DFT results

Q: What does DFT-PBEsol give for ordered Ga0.5Al0.5Sb in No. 12?
A: The elastic Debye temperature is 258.1 K.

Task: estimate the PET-OMat-S (machine-learned potential) result for C1 Ge1 Si4 in No. 8.
Answer: elastic Debye temperature 601.4 K

Q: What does vdW-DF2 give for SrMgOTe in P63mc?
A: The elastic Debye temperature is 266.5 K.

Task: estimate the DFT-PBEsol result for NaIrS2 in P-3m1.
Answer: elastic Debye temperature 316.1 K

Q: What does PET-OMAD-S (machine-learned potential) give for Br4 Na2 Sr1 in No. 12?
A: The elastic Debye temperature is 132.9 K.

Q: What does DFT-PBEsol give for TaWMo2N4 in Pmm2?
A: The elastic Debye temperature is 615.3 K.

Q: What does DFT (r2SCAN) give for NiAl3 in Pmmm?
A: The elastic Debye temperature is 470.2 K.

Q: What does optPBE-vdW give for Cd1 Cl1 Fr1 I2 in No. 123?
A: The elastic Debye temperature is 143.7 K.

Q: What does DFT-PBEsol give for ordered Cd0.25Zn0.75Se0.25Te0.75 in No. 160?
A: The elastic Debye temperature is 213.5 K.

Task: estimate the MACE-MPA-0+D3(BJ) (machine-learned potential) result for Ga2 O6 Sb1 Sc1 in No. 27.
Answer: elastic Debye temperature 321.9 K

Task: estimate the DFT (LDA) result for ordered Mg0.2Zn0.8S in No. 82.
Answer: elastic Debye temperature 343.6 K

Task: estimate the hybrid DFT (HSE06) result for CaAuAg in Imm2.
Answer: elastic Debye temperature 161.9 K

Q: What does DFT-PBEsol give for Ba2 Cu1 Hg1 in No. 160?
A: The elastic Debye temperature is 96.42 K.

Q: What does DFT-PBEsol give for As1 Ba3 Na3 Sb2 in No. 189?
A: The elastic Debye temperature is 216.1 K.

Task: estimate the DFT-PBEsol result for Mg1 Rb1 Sb1 in No. 129.
Answer: elastic Debye temperature 195.2 K

Task: estimate the DFT-PBEsol result for ScZnIn2 in P4/mmm.
Answer: elastic Debye temperature 315.2 K